[optB88-vdW//rev-vdW-DF2] Rh(acac)(cod) adsorbed on Rh(211) precovered with 7.9 NH per nm², 1.78 nm² cell, acac: acetylacetonate, cod: 1,5-cyclooctadiene (remark: the same calculation in rev-vdW-DF2 missed its lab check on clean surfaces): adsorption energy E_ads (negative = bound) = -1.64 eV
[optB86b-vdW on r2SCAN geometries] molybdenum phosphide in P-6m2, diffusion of interstitial Nb (remark: not checked against measurements): E_m in the (001) plane = 1.35 eV, migration barrier in all three dimensions = 1.63 eV, dissolution energy of Nb at the rate-limiting saddle point (reference: bulk niobium) = 7.89 eV, relative energy of the true interstitial configuration, referenced to the most stable configuration with the atom on a host site = 0.62 eV, diffusion barrier between interstitial sites, excluding paths that rest on a host atom's site = 0.73 eV
[r2SCAN+rVV10] SiF4 adsorbed on hydroxylated m-HfO2(001), 7.6 bridging OH nm⁻², coverage 0.95 per nm², intact: adsorbate charge state from Bader charge analysis (net charge, electron gain negative) = -0.04 e, vacuum level shift ΔE_vac due to adsorption = 0.78 eV
[r2SCAN+rVV10] β-Si3N4(0001) with 6.0 NH2/nm² and 6.0 NH/nm², gain peak (mostly the N-H stretch of weakly hydrogen-bonded NH bonded to two Si) in the infrared difference spectrum (after less before, reacting groups only, field normal to the surface, 20 cm-1 line width) of the step N-H* + N-HfCl3* → (N)2HfCl2* + HCl (earlier: HfCl4 binds at N-H and loses Cl as HCl), 1.5 nm² cell (remark: such values missed their lab check in r2SCAN+rVV10; the product may have lower forms): harmonic vibrational wavenumber ν̃ = 3437 cm-1
[rev-vdW-DF2] the reaction SiH3Cl* → SiH2Cl* + H* on Ni/Si-terminated NiSi(111) precovered with 8.6 CO per nm², 1.16 nm² cell (remark: not checked against measurements; the surface itself rearranges; the layer rearranges into a higher form than its reference, and a lower one may exist): surface reaction energy ΔE, each adsorbate in its own cell = -0.31 eV
[DFT-HSE06] wurtzite AlN in P63mc, W on Al's site, charge +2, spin 1/2, about Cs symmetry, nucleus: Al with 4 N at 1.87 to 1.96 Å, 3.23 Å from the atom with the most spin (remark: the isotropic part lacks core polarization): isotropic ²⁷Al HFCC = 25.6 MHz, axial part b of the aluminum-27 hyperfine interaction (A∥ = A_iso + 2b) = 2.87 MHz
[r2SCAN-D4/SMD//B3LYP-D4] aqueous scission of the zirconium–oxygen bond in ZrF3-OZr(OH)3 (a molecular model for ZrO2) by HF in the presence of H3O⁺, 3 further explicit waters, etchant at 1 mol/L, its parts already together, an alternative to the lowest path found, a path on which the metal first binds the new group (remark: this method missed its lab check; the metal has fewer neighbors than in many solids, so may react far more easily than its film; the metal may hold too few waters; ωB97M-V's barriers on metals are below measured ones; forms with a further bridge, which can be much lower, were left out): ΔG‡ at 25 °C (maximum rise in G from the reactants or any prior minimum) = 38.6 kJ/mol
[DD-PBE0 on HSE06 geometries] monoclinic ZrO2 in P21/c, Nb on Zr's site next to interstitial F, charge -1, spin 1/2, about C1 symmetry, nucleus: Zr with 7 O at 2.05 to 2.30 Å, 3.38 Å from the atom with the most spin (remark: not checked against measurements): quadrupole interaction constant eQV_zz/h for zirconium-91 = -34.1 MHz
[r2SCAN+rVV10] densified amorphous SiO2, reaction Si-O + HCl → Si-Cl + H-O of one molecule with one Si-O bond, at one 1.64 Å bond picked for a low transition state, with the attacked Si bonded to 4 O, and the leaving O to 2 Si at an angle of 133° to the bond (remark: the glass is a bond-switching model): zero-point energy correction to the pre-reaction complex energy (relative to the free gas and the empty glass) = 0.06 eV, zero-point energy correction to the reaction energy (relative to the free gas and the empty glass) = 0.15 eV
[DFT (LDA)] (Sc, W) co-doped monoclinic ZrO2 (P21/c) with 6.25% Sc and 3.12% W on the cation sites, stress-free, one quasi-random Zr29Sc2WO64 cell (remark: not checked against measurements): energy relative to the polar orthorhombic Pca2_1 phase = -39.1 meV per formula unit
[PBEsol on r2SCAN geometries] titanium disilicide in Cmcm, K-for-Si substitution, the lowest of the inequivalent sites (remark: not checked against measurements): heat of solution of potassium (references: bulk K and bulk Si) = 5.50 eV
[DFT-HSE06] oxygen interstitial near the heterointerface of an amorphous Al2O3 film on amorphous SiO2, 2.6 Å into the amorphous Al2O3 from interface 1, bonded to 1 Al + 1 Si at charge +1, bonded to 1 Al + 1 Si at charge -2 (remark: one site in one model; the defect moves or rebonds away from this site; its depth differs with its charge): net spin polarization N↑ − N↓ in charge state -2 = 0.00 Bohr magnetons, shortest interatomic distance from the O atom to a bonded neighbour, Si, charge state -2 = 1.588 Å, q_IAO(O), charge state -2 = -0.93 e
[DFT-HSE06] beta-gallium(III) oxide, vacancy–H complex (V_Ga–H_i), on the Ga site with 4 O neighbours at a mean 1.84 Å, net spin 2 μB at charge 0 and 1 μB at charge -1, in a metastable form at charge 0 (remark: one charge is never the lowest (negative U); the spin is unsure): mass-weighted displacement ΔQ between charge states 0 and -1 = 2.64 amu^½ Å, maximum atomic displacement between charge states 0 and -1 = 0.23 Å
[LAK on r2SCAN geometries] amorphous In-Ga-Zn oxide (In:Ga:Zn = 4:1:1), O atom (bonded to 4 In; 3.73 Å from the defect) at an O vacancy holding one H (charge +1; as H on metal; the missing O was bonded to 4 In; nearest metals In at 2.1 Å, In at 2.2 Å, In at 2.3 Å, In at 2.8 Å and In at 3.8 Å) (remark: such values missed their lab check; a learned potential made the glass): oxygen-17 quadrupolar coupling C_Q = -1.30 MHz
[rev-vdW-DF2//r2SCAN+rVV10] SiMe3(NMe2) adsorbed on amorphous Ta2O5 with 4.7 OH per nm², coverage 0.79 per nm², reacted: SiC5H16N (with H from the surface, unbound) (remark: not checked against measurements; one small patch, and a learned potential made the glass; the surface is metastable, as it has a lower form; other products may be lower): reactive adsorption energy relative to the gas-phase molecule (negative = exothermic) = -1.34 eV
[ωB97M-V//ωB97X-D3(BJ)] gas-phase dissociation VCp(OH) → V(OH) + Cp (remark: not checked against measurements): dissociation energy at 0 K = 4.59 eV
[optB88-vdW//rev-vdW-DF2] elementary step MoOCl4* → MoOCl3* + Cl* on Cl-covered Mo(321) with 7.2 preadsorbed Cl atoms per nm², 1.11 nm² cell (remark: the same calculation in rev-vdW-DF2 missed its lab check on clean surfaces' barriers; an adsorbed state may be short-lived; it may split as it lands; the saddle has no imaginary mode on a rigid slab; the layer rearranges into a higher form than its reference, and a lower one may exist): activation barrier relative to the adsorbed reactant = 0.14 eV
[collision-limit rate theory on ωB97M-V//ωB97X-D3(BJ)] the gas-phase protolysis YCl3 + (CH3)3CNH2 → Y((CH3)3CNH)Cl2 + HCl (remark: this method missed its lab check on rates; no saddle was found, and the real rate may be far lower; the pair may be trapped as a complex): log10 of an upper bound on the high-pressure-limit rate coefficient in cm³ molecule⁻¹ s⁻¹ at 100 °C = -25.5, log10 of an upper bound on the high-pressure-limit rate coefficient in cm³ molecule⁻¹ s⁻¹ at 200 °C = -22.2, log10 of an upper bound on the high-pressure-limit rate coefficient in cm³ molecule⁻¹ s⁻¹ at 300 °C = -20.1, log10 of an upper bound on the high-pressure-limit rate coefficient in cm³ molecule⁻¹ s⁻¹ at 400 °C = -18.6
[rev-vdW-DF2 with HSE06 band edges] InAl3P4 in P-43m, Fe-for-Al substitution, an ordered alloy, with the pure elements as reservoirs (remark: not checked against measurements): formation energy with the Fermi level at midgap = 2.37 eV, stable charge state q at midgap E_F = 0.00 e
[LAK on r2SCAN geometries] F-43m GaAs with [Hg_Ga] = 1.4×10²¹ cm⁻³ (6.25% of Ga sites), periodic array of neutral dopants, at the undoped r2SCAN lattice, no spin-orbit coupling (remark: the same calculation in HSE06 missed its lab check): computed doping-induced band gap change between the host-like band edges = -0.185 eV
[DFT-HSE06] wurtzite GaN in P63mc, Li on Ga's site next to interstitial H, charge 0, spin 1/2, about Cs symmetry, nucleus: N with 3 Ga at 1.94 to 1.98 Å and 1 Li at 2.12 Å, with the most spin: isotropic part of the nitrogen-14 hyperfine tensor = 24.9 MHz, nitrogen-14 anisotropic hyperfine parameter (A∥ − a)/2 = 35.4 MHz, ¹⁴N NQCC = 4.37 MHz, η_EFG = 0.05, atomic spin population (Voronoi partitioning) = 0.756 electrons, l = 0 projected spin population in the atom's PAW sphere = 0.019 electrons
[DFT-HSE06] c-indium(III) oxide, Ga–vacancy complex (Ga_In–V_In), on the In site with 6 O neighbours at a mean 2.18 Å and the In site with 6 O neighbours at a mean 2.19 Å, net spin 1 μB at charge -2 and 0 μB at charge -3, in a metastable form at charge -2 (remark: one charge is never the lowest (negative U)): triple acceptor level (-3/-2) above E_v = 1.71 eV, triple acceptor level (-3/-2) below E_c = 0.89 eV
[r2SCAN with semicore states] amorphous ternary oxide containing indium and zinc in a mole ratio of 2 to 1, O atom (bonded to 2 In and 2 Zn at 1.98 to 2.23 Å), defect-free, quenched sample 6 (remark: such values missed their lab check; a learned potential made the glass): oxygen-17 quadrupolar coupling C_Q = 1.39 MHz
[DFT-HSE06] fluorine incorporated in place of oxygen in the amorphous InGaZnO4 network, at an O site originally bonded to Zn at 1.96 Å, In at 2.03 Å, In at 2.08 Å (remark: a learned potential made the glass; not checked against measurements; one site in one model; one of its charges may have a lower form; the ion has left its site, so it's more like an interstitial near a neutral vacancy; includes a lasting rearrangement of the glass): transition level (-1/+1) below E_c = -0.13 eV
[LAK on r2SCAN geometries] amorphous indium gallium zinc oxide with an atomic ratio of In:Ga:Zn = 1:2:1, O atom (bonded to 1 In, 1 Ga and 1 Zn at 1.80 to 2.06 Å), defect-free, quenched sample 5 (remark: such values missed their lab check; a learned potential made the glass): oxygen-17 quadrupolar coupling C_Q = 4.47 MHz
[HISS] In_P near the interface of pseudomorphic In0.5Ga0.5As on InP(001), 5.2 Å into the InP from interface 1, at a site bonded to 4 In, Fermi level at the VBM of In0.5Ga0.5As, against tetragonal In and black P (remark: one site in one model; a hybrid's energy for a metal is a doubtful reference; not checked against measurements): defect formation energy in charge state +1 = 2.80 eV, defect formation energy in charge state 0 = 3.05 eV, defect formation energy in charge state -1 = 3.65 eV, defect formation energy in charge state -2 = 4.68 eV
[PBE0-D3(BJ)/SMD//B3LYP-D4] the aqueous cleavage of the Si-N bond of Si(CH3)3-NHSiH3 (a cluster model of SiCN) by H2PO4⁻, 3 further explicit waters, etchant at 1 mol/L, direct path with no adduct (remark: this method missed its lab check; ωB97M-V's Si-N barriers are far below those from measured etch rates): ΔG‡ at 25 °C (maximum rise in G from the reactants or any prior minimum) = 88.2 kJ/mol, log10 of the pseudo-first-order Eyring rate constant per bond in s⁻¹ at 25 °C and 1 mol/L etchant = -2.7
[rev-vdW-DF2] single-layer GaSe-structured AlTe atop a polar single layer of α-In2Se3-structured In2S3, 1×1 on 1×1 cells, the polar layer strained to fit, the polar layer's dipole away from GaSe-type AlTe, which lies on its sixfold side (remark: not checked against measurements; rough, as the gap is nearly or fully closed): valence band edge of GaSe-type AlTe relative to the vacuum below the polar layer = -4.868 eV, conduction band edge of GaSe-type AlTe relative to the vacuum below the polar layer = -3.095 eV
[DFT-HSE06] Al vacancy close to the SiO2/Al0.25Ga0.75N interface for the two polar orientations of Al0.25Ga0.75N, 3.1 Å into the Al0.25Ga0.75N from interface 1, the metal face, (0001), of Al0.25Ga0.75N against SiO2, at a site bonded to 4 N, Fermi level at the VBM of Al0.25Ga0.75N, against fcc Al (remark: one site in one model; a hybrid's energy for a metal is a doubtful reference; not checked against measurements): defect formation energy in charge state 0 = 9.03 eV, defect formation energy in charge state -1 = 10.32 eV
[r2SCAN with semicore states] amorphous ternary oxide containing indium and zinc in a mole ratio of 1 to 3, In atom (bonded to 4 O at 2.04 to 2.08 Å), defect-free, quenched sample 5 (remark: such values missed their lab check, which had only other elements; a learned potential made the glass): ¹¹⁵In quadrupolar coupling constant C_Q = -225 MHz
[optB88-vdW//rev-vdW-DF2] the reaction Ru(CH3)Cl(CO)3* + H* → RuCl(CO)3* + CH4* on Al/Ru-terminated RuAl(110) (remark: this method puts whole depositions too far uphill): surface reaction energy ΔE, each adsorbate in its own cell = 0.03 eV
[ωB97M-V//ωB97X-D3(BJ)] gas-phase dissociation V(NMe2)4⁺ → V(NMe2)3 + NMe2⁺ (rearranged) (remark: not checked against measurements): dissociation energy at 0 K = 2.52 eV